Calculated properties

When the gas-phase dissociative ionization e⁻ + SnMe3(NSi2H6) → SnMe2(NSi2H6) + CH3⁺ + 2 e⁻ is calculated with CCSD(T)//ωB97X-D3(BJ) (remark: not checked against measurements), the 0 K thermochemical limit for the reaction is 12.79 eV.
We ran a mean-field microkinetic model on r2SCAN+rVV10//rev-vdW-DF2 (worse than guessing on published processes) on thermal ALD of ZrSi2 on Si-terminated ZrSi2(021) (axes c < a < b) from ZrBr4, then SiH3N(CH3)2 (doses: 10 Pa for 2 s then 100 Pa for 10 s, with 5 s purges) (remark: this model missed its lab check; some by-products' volatility is assumed; saturation is unsure, as dense layers rebuild the surface; no growth of ZrSi2, with solid C favoured; that may be false, as this functional puts deposition too far uphill) and found that its net Si gain per ALD cycle at a substrate temperature of 300 °C is 0.00 atoms/nm², its net Zr gain per ALD cycle at a substrate temperature of 300 °C is 0.00 atoms/nm², its net Si gain per ALD cycle at a substrate temperature of 400 °C is 0.00 atoms/nm² and its net Zr gain per ALD cycle at a substrate temperature of 400 °C is 0.00 atoms/nm².
When an unsupported 2.93-nm-thick nanosheet with (100) faces, made of HfN (No. 225) (thickness of 13 atomic planes) is calculated with r²SCAN (remark: this method missed its lab check on elements' work functions), the work function is 2.13 eV.
When an H atom (of a hydroxyl; nearest O at 0.994 and 1.65 Å; its O has In at 2.18 Å (which has 6 O), In at 2.21 Å (6 O), In at 2.44 Å (6 O)) at interstitial H (charge +1; as a hydroxyl; nearest metals Zn at 2.2 Å, In at 2.4 Å, In at 2.6 Å, Ga at 2.6 Å and In at 2.9 Å) in amorphous mixed oxide of indium, gallium and zinc in the atomic proportions 3:1:1 is calculated with r²SCAN (remark: such values missed their lab check, which had only other elements; a learned potential made the glass), the C_Q (e²qQ/h) of ²H is 0.199 MHz and the electric field gradient asymmetry parameter is 0.13.
When adsorbed CH2OH on Rh(111) with preadsorbed F at 11.9 atoms/nm² (in-plane cell area 1.01 nm²) is calculated with rev-vdW-DF2 (remark: this method missed its lab check on clean surfaces; includes a transfer of charge that depends on the cell, and is probably overstated; it binds differently on the clean surface), the adsorption energy difference from the bare surface (positive if weaker) is -0.96 eV.
When Sc on Si's site at the C core of the basal 90° Shockley partial in SiC (P63mc) (4H polytype, Burgers vector 1/3⟨1-100⟩, line along ⟨11-20⟩, glide plane (0001), core structure: glide set, with the double-period reconstruction, one defect per 12.3 Å of line) is calculated with HSE06 on r2SCAN geometries (remark: the same calculation in r2SCAN missed its lab check in Si), the dislocation binding energy for a Fermi level 0.49 eV above the valence band maximum, positive if attractive is 1.88 eV and the dislocation binding energy for a Fermi level 2.91 eV above the valence band maximum, positive if attractive is 1.21 eV.
We ran PBEsol ΔSCF on r2SCAN geometries on Ge on Al's site next to Y on Al's site in wurtzite AlN (P63mc) (charge +1, atom: Ge with 4 N at 1.84 to 1.89 Å, part of the defect) (remark: such values missed their lab check) and found that its Ge 2p XPS chemical shift vs. Ge on the Al site (q = +1) is -0.09 eV.
We ran PBE0-D3(BJ)//ωB97X-D3(BJ) on the product complex of the gas-phase protolysis Ta(CH3O)5 + HI → Ta(CH3O)4I + CH3OH (singlet) (remark: not checked against measurements) and found that its enthalpy change from the free reactants at 298 K is -98.2 kJ/mol.
When an antiparallel ZnBr2/PtSe2 heterobilayer (CdI2-type ZnBr2 on top) in AbC BaC stacking (site letters run upward, cations lowercase and anions uppercase, layers constrained to equal in-plane lattice constants) is calculated with optB86b-vdW (remark: not checked against measurements), the valence band maximum with respect to the top-surface vacuum level is -5.697 eV and the conduction band minimum relative to the top vacuum level is -4.341 eV.
We ran binary-encounter-Bethe (BEB) theory on G0W0 levels//ωB97X-D3(BJ) on gaseous CrCl (name: chromium monochloride) (remark: not checked against measurements) and found that its total electron ionization cross section at 70 eV is 8.53 Å², its total electron ionization cross section at 100 eV is 8.31 Å², its total electron ionization cross section at 200 eV is 6.76 Å², its total electron ionization cross section at 500 eV is 4.11 Å² and its total electron ionization cross section at 1000 eV is 2.53 Å².
When gaseous TeO2Cl (name: chlorodioxotellurium) is calculated with binary-encounter-Bethe (BEB) theory on G0W0 levels//ωB97X-D3(BJ) (remark: this method missed its lab check), the peak total electron-impact ionisation cross-section is 10.5 Å².
We ran r2SCAN+rVV10 with HSE06 band edges on an Er atom occupying a Cd lattice site in sphalerite-type CdTe (remark: this method missed its lab check) and found that its highest stable charge q is 1 e and its lowest stable charge state is 0.00 e.
We ran optB86b-vdW on r2SCAN geometries on W migration by the vacancy mechanism in IrSi (Pnma) (on Ir's site, paired with a vacancy of Ir, axes b < a < c) (remark: the same calculation in r2SCAN missed its lab check; a lower path may be missing) and found that its activation energy for diffusion with a frozen-in vacancy concentration is 3.02 eV.
We ran r2SCAN+rVV10 on a single N_ad on clean Al2O3(0001) (α phase) and found that its nearest-neighbour distance to O at the preferred adsorption site is 1.50 angstrom, its z_ad − z_top(clean) at the lowest-energy site is 1.33 angstrom, its Bader charge at the preferred adsorption site is -0.53 e and its magnitude of the adatom's Hirshfeld magnetic moment (spin only) at the lowest-energy site is 0.82 μB.
We ran RPBE//rev-vdW-DF2 on Si-terminated HfSi(210) (lattice constants b < c < a) with adsorbed SiF2 (remark: the same calculation in rev-vdW-DF2 missed its lab check) and found that its chemisorption or physisorption energy (negative if bound) is -1.36 eV and its formation energy referenced to gas-phase HF, SiH4 and H2 is -2.24 eV.
We ran ωB97M-V/SMD//B3LYP-D4 on the second intermediate in the aqueous cleavage of the Si-N bond of Si(OSiH3)3-NHSiH3 (a cluster model of silicon oxynitride) by H2PO4⁻ (3 further explicit waters, etchant at 1 mol/L, associative path; at this point: adduct) and found that its Wiberg bond index of the Si–N bond to the leaving group is 0.43, its IAO charge on the central Si atom is 1.83 e and its IAO charge on the leaving N is -0.94 e.
When the band of the symmetric Ir-O stretch of OH bonded to two Ir (one mode per cell) at the reacting site after the step RuCp2 → C10H9Ru* + H* (RuCp2 dissociates at a C-H bond of a ring) on Ir(111), with a quarter layer of O in fcc hollows (2×2) (1.0 nm² cell) is calculated with rev-vdW-DF2 (remark: the product may have lower forms), the mean bond distance of the stretching bonds is 2.153 angstrom.
When the reaction HCl(g) → Cl(surface) + 1/2 H2(g) on GaAs(110) surface carrying 13.3 adsorbed chlorine atoms per nm², with no adsorbates beforehand (surface area of 1.35 nm² per cell) is calculated with r2SCAN+rVV10 (remark: this method missed its lab check on metals; a rebuilt layer, which a real surface needn't reach), the mean reaction energy between zero coverage and this coverage is -0.70 eV.
We ran transition-state theory on r2SCAN+rVV10 on the reaction SiH3* → SiH2* + H* (further dissociation; following SiH3(NiPr2) → SiH3* + NiPr2*; the grafted Si is bonded to one O of the surface) on bare monoclinic HfO2(-111) (1.31 nm² cell) (remark: not checked against measurements) and found that its log10 of the first-order rate constant for barrier crossing in 1/s at 100 °C is 1.6, its log10 of the first-order rate constant for barrier crossing in 1/s at 200 °C is 3.7, its log10 of the first-order rate constant for barrier crossing in 1/s at 300 °C is 5.1 and its log10 of the first-order rate constant for barrier crossing in 1/s at 400 °C is 6.1.
When the band of the antisymmetric C-H stretch of CH3 bonded to Si (4 modes per cell) at the reacting site after the step O-H* + SiMe3(NEt2) → O-SiMe2(NEt2)* + CH4 on low-cristobalite SiO2(101) (single-silanol coverage: 4.9 nm⁻²) (in-plane cell area of 1.6 nm²) is calculated with GGA-PBEsol (remark: such values missed their lab check in r2SCAN+rVV10; the product may have lower forms), the intensity-weighted average harmonic wavenumber is 3042 cm^-1.
We ran r2SCAN+rVV10 on the band of the Si-Cl stretch of Cl bonded to Si (2 modes per cell) at the reacting site after the step SiH2Cl2(g) → SiH2Cl* + Cl* (at two neighbouring top atoms (bare Si and bare Si)) on otherwise H-saturated Si(111) surface (in-plane cell area of 1.2 nm²) (remark: the product may have lower forms) and found that its ω_harm (lowest mode of the band) is 513 cm^-1, its ω_harm (highest mode of the band) is 543 cm^-1, its band position in the harmonic approximation with the electric vector perpendicular to the surface is 531 cm^-1 and its harmonic wavenumber for an electric field parallel to the surface is 542 cm^-1.
When a Zn atom occupying a Ga lattice site neighboring an O vacancy defect in β-Ga2O3 (charge 0, spin 1/2, on the O site with 3 Ga at a mean 1.91 Å and the Ga site with 6 O at a mean 2.00 Å, about C1 symmetry, nucleus: O with 3 Ga at 1.84 to 1.95 Å, 1.84 Å from the atom with the most spin) is calculated with HSE06 (remark: this charge is never the stable one), the net p-electron spin within the atom's projector augmented-wave sphere is 0.046 electrons.
We ran LAK on r2SCAN geometries on an O atom (bonded to 2 Ga and 1 Zn; 2.74 Å from the defect) at an O vacancy (charge +2; the missing O was bonded to 2 Ga and 1 Zn; nearest metals Ga at 2.7 Å, Ga at 3.2 Å, Ga at 3.3 Å, Zn at 3.4 Å and Ga at 3.5 Å) in amorphous Ga-Zn oxide (Ga:Zn = 1:1) (remark: such values missed their lab check; a learned potential made the glass; includes a lasting rearrangement of the glass) and found that its ¹⁷O quadrupolar coupling constant C_Q is 4.49 MHz.
We ran r²SCAN on an O atom (bonded to 2 In, 1 Ga and 1 Zn; 3.10 Å from the defect) at interstitial H (charge -1; as a hydroxyl; nearest metals Ga at 2.3 Å, Ga at 2.5 Å, Ga at 2.5 Å, Ga at 2.9 Å and In at 3.3 Å) in amorphous mixed oxide of indium, gallium and zinc in the atomic proportions 1:4:1 (remark: such values missed their lab check; a learned potential made the glass; metals trap two of the electrons, and in HSE06 such forms are almost never as stable as charge +1; includes a lasting rearrangement of the glass) and found that its ¹⁷O quadrupolar coupling constant C_Q is -3.11 MHz and its electric field gradient asymmetry parameter is 0.42.